Calculated properties

When Hf₂Te (space group I4/mmm, tetragonal) (on the lattice of Ti2Te) is calculated with MS2, the electronic density of states near the Fermi level (within about 0.2 eV) is 0.618 states/eV per atom and the ⟨v_F⟩ is 5.611 10⁵ m/s.
When Hf2Mn (space group I4/mmm) is calculated with DFT-PBEsol, the electronic density of states near the Fermi level (within about 0.2 eV) is 1.428 states/eV per atom, the ⟨v_F⟩ is 2.461 10⁵ m/s, the modulus of rigidity (Hill average) is 32.35 GPa, the VRH Young's modulus is 89.95 GPa, the C11 is 257.1 GPa and the C12 is 76.50 GPa.
When Ca₂IrCuC (space group P4/mmm, tetragonal) is calculated with SOGGA, the electronic density of states near the Fermi level (within about 0.2 eV) is 0.362 states/eV per atom.
When MgPtIn (space group I4mm) is calculated with WC, the electronic density of states near the Fermi level (within about 0.2 eV) is 0.284 states/eV per atom and the ⟨v_F⟩ is 9.036 10⁵ m/s.
When BaMgIn₃ (space group I-4m2, tetragonal) is calculated with rSCAN, the electronic density of states near the Fermi level (within about 0.2 eV) is 0.310 states/eV per atom.
We ran mBEEF on rammelsbergite (NiAs₂) and found that its electronic density of states near the Fermi level (within about 0.2 eV) is 0.373 states/eV per atom.
We ran optPBE-vdW on CuNiSi₄ (space group R-3m, rhombohedral) and found that its electronic density of states near the Fermi level (within about 0.2 eV) is 0.313 states/eV per atom.
When ordered MnS₀.₈Se₀.₂ (space group Cm, monoclinic) is calculated with DFT-PBEsol (remark: not the ground state), the electronic density of states near the Fermi level (within about 0.2 eV) is 0.626 states/eV per atom, the spin polarisation in the vicinity of the Fermi level is -33.46 % and the maximum local spin moment is 4.142 μB.
We ran DFT-HSE06 on BaIr2Si2 (space group I4/mmm) (on the lattice of BaCo2Si2) and found that its electronic density of states near the Fermi level (within about 0.2 eV) is 0.209 states/eV per atom.
We ran DFT-HSE06 on Hf₄ZnSnC₂ (space group P-6m2, hexagonal) and found that its electronic density of states near the Fermi level (within about 0.2 eV) is 0.279 states/eV per atom.
We ran OFR2 on RuNiCuAl2 (space group I4mm) (-1.2% uniaxial strain along [110]) and found that its electronic density of states near the Fermi level (within about 0.2 eV) is 0.434 states/eV per atom.
When HgZnPb₂As₄ (space group I-4, tetragonal) is calculated with DFT-HSE06, the electronic density of states near the Fermi level (within about 0.2 eV) is 0.022 states/eV per atom.
We ran rSCAN on ZrPdTe₄ (space group P-3m1, trigonal) and found that its electronic density of states near the Fermi level (within about 0.2 eV) is 0.290 states/eV per atom.
When Ti₆CSb₂ (space group P-62m, hexagonal) is calculated with vdW-DF-C09, the electronic density of states near the Fermi level (within about 0.2 eV) is 0.966 states/eV per atom.
We ran LDA (VWN) on VNiIrPt (space group Pmmm) and found that its electronic density of states near the Fermi level (within about 0.2 eV) is 1.122 states/eV per atom, its ⟨v_F⟩ is 2.264 10⁵ m/s, its spin polarisation in the vicinity of the Fermi level is 16.77 % and its maximum local spin moment is 0.207 μB.
When YCuAs (space group P6₃/mmc, hexagonal) is calculated with DFT-r2SCAN, the electronic density of states near the Fermi level (within about 0.2 eV) is 0.480 states/eV per atom, the unscreened plasma energy averaged over polarisation directions is 3.765 eV, the free-carrier plasma energy in the ab plane is 3.927 eV, the intraband plasma frequency ω_p (E ∥ c) is 3.418 eV, the orientationally averaged ρλ figure of merit is 17.17 10⁻¹⁶ Ω m² and the ρλ figure of merit for basal-plane transport is 15.66 10⁻¹⁶ Ω m².